DFT results

Within PBEsol ΔSCF on r²SCAN+rVV10 geometries, a surface Co atom (bonded to 9 Co, and to Cl of the adsorbate; 0.1 Å above the adsorbate-free surface's top heavy atom; one of 5 alike) beside reacted SiCl4 (split into Cl2Si (on Co) and 2 × Cl (on Co)) on bare Co(0001) (coverage 1.19 per nm²) (remark: its lab check passed, but had no case like this; its calibration, in a metal, may not carry over; other products may be lower; about the mean of a spin-split line) is found to have a Co 2p3/2 BE (vs. E_F, one-point calibration to experiment) of 778.14 eV. A surface Co atom (bonded to 7 Si, and to Si of the adsorbate; 0.5 Å below the adsorbate-free surface's top heavy atom) beside intact adsorbed SiF2 on CoSi2(111) (bare, Si-Co-Si termination) (adsorbate coverage of 0.91 per nm²) was studied in r²SCAN ΔSCF on r²SCAN+rVV10 geometries (remark: its lab check passed, but had no case like this; its calibration, in a metal, may not carry over), where its Co 2p3/2 BE (vs. E_F, one-point calibration to experiment) equals 778.57 eV.